| Compound | System | Functional | Remark | Result |
|---|---|---|---|---|
| Pca2_1 HfO2 (010) slab in vacuum (6 cation layers) | polarization along c, fluorine substituted for oxygen 2:1 on both surfaces, 1 O replaced per surface per 26 Å² cell | HSE06 on r2SCAN+rVV10 geometries | not checked against measurements; the k-mesh can miss a band edge | E_vac − E_VBM averaged over both surfaces 9.86 eV; E_ea averaged over the two sides 3.80 eV; calculated energy band gap (counting any surface states) 6.06 eV |
| Pca2_1 Hf0.5Zr0.5O2 (011) slab in vacuum (8 cation layers) | P along c, Hf and Zr ordered on alternate planes, adsorption of 1 × (F⁻ on the positive side, H⁺ on the negative side) per 37 Å² | one-shot HSE06 on r2SCAN+rVV10 orbitals and geometries | this method missed its lab check; sensitive to the arrangement of H; the k-mesh can miss a band edge | bulk-referenced IP on the positive side of the polarization 9.38 eV; ionisation energy from the bulk band edge (polarisation's negative face) 6.89 eV |
| Pca2_1 ZrO2 (101) slab in vacuum (8 cation layers) | polarization along c, 2 OH⁻ adsorbed on the positive surface and 2 H⁺ on the negative surface per 37 Å² cell | r2SCAN+rVV10 | not checked against measurements; it may have no barrier to the lower form; sensitive to the arrangement of H; only metastable; the k-mesh can miss a band edge | ionization potential of the positively poled surface 5.69 eV; ionization energy of the negative polar surface 5.45 eV; electron affinity (positive polarization face) 1.72 eV; electron affinity χ of the negatively poled surface 1.48 eV; calculated energy band gap (counting any surface states) 3.97 eV |